According to DFT-r2SCAN, ordered LiGaS$_{1.5}$Se$_{0.5}$ (C2, monoclinic) has a reciprocal of the direction-averaged inverse hole effective mass of 0.605 m_0 and a highest zone-center phonon frequency of the computed cell of 375.9 cm-1. According to OFR2, CaGa$_{2}$P$_{2}$O$_{7}$ (R32, rhombohedral) has a reciprocal of the direction-averaged inverse hole effective mass of 1.930 m_0. At the DFT-PBEsol level, CsCdBiBr6 (P312) (remark: doubtful) shows a reciprocal of the direction-averaged inverse hole effective mass of 6.075 m_0. According to WC, RbMgBi (P4/nmm, tetragonal) has a reciprocal of the direction-averaged inverse hole effective mass of 0.404 m_0. According to r²SCAN+rVV10, Ge$_{3}$S$_{2}$Se (Cmcm, orthorhombic) (remark: doubtful: the gap is so narrow that the bands may be inverted) has a reciprocal of the direction-averaged inverse hole effective mass of 0.082 m_0. At the DFT-r2SCAN level, SrAl$_{2}$C$_{2}$ (P-3m1, trigonal) shows a reciprocal of the direction-averaged inverse hole effective mass of 0.458 m_0. At the TASK level, Cs$_{2}$MoOI$_{5}$ (I4mm, tetragonal) (remark: not the ground state; doubtful) shows a reciprocal of the direction-averaged inverse hole effective mass of 1.053 m_0. According to PBEsol+D3(BJ), SrCaO4 (C2) has a reciprocal of the direction-averaged inverse hole effective mass of 1.499 m_0. According to DFT-PBEsol, Mg2CdZnO4 (P-42m) has a reciprocal of the direction-averaged inverse hole effective mass of 0.716 m_0, a G$_{Hill}$ of 34.52 GPa, an aggregate Young's modulus Y (VRH) of 94.64 GPa, a C11 of 147.1 GPa and a C12 of 111.7 GPa. According to DFT (LDA), CsTiO6Br (P312) (remark: doubtful) has a reciprocal of the direction-averaged inverse hole effective mass of 3.058 m_0. According to DFT (LDA), SrPb$_{2}$Se$_{3}$ (P-3m1, trigonal) has a reciprocal of the direction-averaged inverse hole effective mass of 0.258 m_0. According to mTASK, ordered NaGaS$_{0.5}$Se$_{1.5}$ (C2, monoclinic) has a reciprocal of the direction-averaged inverse hole effective mass of 0.820 m_0. At the r²SCAN+D3(BJ) level, ScSbS$_{2}$F$_{2}$ (Pmn2$_{1}$, orthorhombic) (remark: doubtful) shows a reciprocal of the direction-averaged inverse hole effective mass of 1.003 m_0. According to vdW-DF-cx, CsBrI$_{2}$ (R-3m, rhombohedral) (remark: doubtful) has a reciprocal of the direction-averaged inverse hole effective mass of 1.610 m_0. According to DFT (LDA), CsRbGeBr$_{2}$Cl$_{2}$ (I4mm, tetragonal) has a reciprocal of the direction-averaged inverse hole effective mass of 0.107 m_0, a highest zone-center phonon frequency of the computed cell of 214.8 cm-1, a G$_{Hill}$ of 6.18 GPa, an aggregate Young's modulus Y (VRH) of 17.04 GPa, a C11 of 51.91 GPa and a C12 of 3.66 GPa. According to DFT-r2SCAN, trigonal Rb2AgIrCl6 (P-3m1) has a reciprocal of the direction-averaged inverse hole effective mass of 2.024 m_0. According to optPBE-vdW, YInSTe (R3m, rhombohedral) has a reciprocal of the direction-averaged inverse hole effective mass of 0.313 m_0. According to DFT-PBEsol, Ca3PtO4 (I4/mmm) (remark: doubtful) has a reciprocal of the direction-averaged inverse hole effective mass of 1.750 m_0. At the DFT-r2SCAN level, ordered AgZnInTe$_{0.5}$Se$_{2.5}$ (P1, triclinic) (remark: doubtful) shows a reciprocal of the direction-averaged inverse hole effective mass of 0.190 m_0. At the SCAN level, ordered Mg$_{0.2}$Zn$_{0.8}$Te (I-4m2, tetragonal) shows a reciprocal of the direction-averaged inverse hole effective mass of 0.257 m_0. At the DFT-r2SCAN level, CsBiSeTe (R3m, rhombohedral) (remark: doubtful) shows a reciprocal of the direction-averaged inverse hole effective mass of 0.647 m_0. According to SCAN, LaSc$_{2}$O$_{4}$I (P4/mmm, tetragonal) (remark: doubtful: the cell isn't fully relaxed) has a reciprocal of the direction-averaged inverse hole effective mass of 0.599 m_0. According to DFT-HSE06, Al$_{3}$GaN$_{3}$P (Cm, monoclinic) has a reciprocal of the direction-averaged inverse hole effective mass of 0.405 m_0 and a mixing enthalpy with respect to Cm Ga$_{4}$N$_{3}$P and Cm Al$_{4}$N$_{3}$P of 5.777 meV atom⁻¹. According to rev-vdW-DF2, Sn3GeS4 (Pm) has a reciprocal of the direction-averaged inverse hole effective mass of 0.426 m_0.